LDA gives PdCrO₂ [C2/m] a shortest Cr–neighbor distance in the first coordination shell of 1.930 Å and a maximum first-shell Cr–neighbour separation r_max of 1.931 Å. GGA-PBE gives chromium(II,III) fluoride (Cr₂F₅) [C2/c] a shortest Cr–neighbor distance in the first coordination shell of 1.922 Å and a maximum first-shell Cr–neighbour separation r_max of 1.988 Å. GGA-PBE gives PtCrO2 [C2/m] a shortest Cr–neighbor distance in the first coordination shell of 1.982 Å and a maximum first-shell Cr–neighbour separation r_max of 1.982 Å. GGA-PBE gives MoCrSb4 [P2] a shortest Cr–neighbor distance in the first coordination shell of 2.724 Å and a maximum first-shell Cr–neighbour separation r_max of 2.754 Å. r²SCAN predicts that MoCrSi2 [P21] has a shortest Cr–neighbor distance in the first coordination shell of 2.319 Å and a maximum first-shell Cr–neighbour separation r_max of 2.935 Å. LDA predicts that Hf₃Nb₃CrN₇ [Cm] has a shortest Cr–neighbor distance in the first coordination shell of 1.974 Å and a maximum first-shell Cr–neighbour separation r_max of 2.232 Å. GGA-PBEsol predicts that KCr3O8 [C2/m] has a shortest Cr–neighbor distance in the first coordination shell of 1.607 Å and a maximum first-shell Cr–neighbour separation r_max of 1.920 Å.